Simulation summary

Formula	Case	Method	Remark	Ruthenium 3d5/2 core-electron binding energy shift (ΔCEBE) from the same level in the substrate [eV]
RuAl(110) (clean surface)	surface Ru atom (bonded to 6 Al and 4 Ru, and to C and O of the adsorbate; 0.1 Å above the adsorbate-free surface's top heavy atom; one of 3 alike) beside intact adsorbed dicobalt hexacarbonyl tert-butylacetylene, surface coverage 1.00 nm⁻²	RPBE ΔSCF on r2SCAN+rVV10 geometries	its lab check passed, but had no case like this; at best metastable, as a reacted form is lower	0.28